Calculated properties

formula, symmetry, case, functional, remark, result
"gas-phase reaction e + H₂NCH₂CH₂NH₂ → NH₂CH₂CH₂⁺ + NH₂⁻ + e (ion-pair formation, rearranged cation)", -, parent molecule: ethylenediamine, ωB97M-V//ωB97X-D3(BJ), not checked against measurements, "E_th (thermochemical, 0 K) 8.17 eV"
an O vacancy near the interface of amorphous SiO2 on amorphous InGaZnO4, -, "5.6 Å into the amorphous SiO2 from interface 2, at a site bonded to 2 Si", HSE06, one site in one model; this method missed its lab check, "isotropic part of the 29Si hyperfine tensor at the atom with the largest spin, charge state +1 -359.6 MHz"
"GeHF₂-GeH₃ + F⁻ reaction in water (Ge-Ge cleavage, Ge cluster model)", -, "microsolvated by 3 extra waters, 1 mol/L etchant, associative route", ωB97M-V/C-PCM//B3LYP-D4, this method missed its lab check, "ΔG(separated reactants → reactant complex) at 25 °C 46.2 kJ mol⁻¹; G(first intermediate, adduct) − G(separated reactants) at 25 °C -6.1 kJ mol⁻¹; G_rel(TS2) at 25 °C (Ge–O bond making, isolated reactants = 0) 39.3 kJ mol⁻¹; Gibbs free energy change from the separated reactants to the second intermediate, an adduct, at 25 °C 37.3 kJ mol⁻¹; Gibbs energy of the third transition state relative to the separated reactants (Ge-Ge breaks, 25 °C) 105.9 kJ/mol; Gibbs free energy of intermediate 3 (bond cleaved, new group on the central atom) relative to the separated reactants at 25 °C 93.3 kJ mol⁻¹"
cubic Pd, Fm3̄m, "Hᵢ diffusion, tunneling neglected", r2SCAN + harmonic transition-state theory, "this method missed its lab check on activation energies; run without spin, though r2SCAN would give the crystal moments", D_D/D_H at 100 °C 1.51; D_D/D_H at 400 °C 0.93; D_D/D_H at 800 °C 0.79
gaseous MoCl3(NEtMe)⁻, -, "quartet, anion of: trichloro(ethylmethylamido)molybdenum", r2SCAN-D4//ωB97X-D3(BJ), -, doublet-state electronic energy with respect to the quartet state 0.58 eV
non-crystalline In-Zn oxide of metal composition In:Zn = 1:5, -, "Zn atom (bonded to 4 O; 3.73 Å from the defect) at an O vacancy (charge +2; the missing O was bonded to 4 Zn; nearest metals Zn at 2.1 Å, Zn at 2.5 Å, Zn at 2.6 Å, Zn at 2.7 Å and Zn at 3.7 Å)", HSE06 on r2SCAN geometries, such values missed their lab check; a learned potential made the glass; includes a lasting rearrangement of the glass, ⁶⁷Zn quadrupolar coupling constant C_Q 22.4 MHz
the gas-phase dissociative electron attachment e⁻ + WHF3 → WF3⁻ + H, -, -, B2GP-PLYP-D3(BJ)//ωB97X-D3(BJ), not checked against measurements, "E_th (thermochemical, 0 K) 1.55 eV"
bixbyite In2O3, Ia-3, "vacancy of O next to interstitial H, net spin 1 μB at charge +2 and 0 μB at charge +1, in a metastable form at charge +1", HISS, one charge is never the lowest (negative U); the pair isn't bound at some charges; this method missed its lab check, (+2/+1) charge transition level above the VBM 3.09 eV; (+2/+1) charge transition level below the CBM 0.46 eV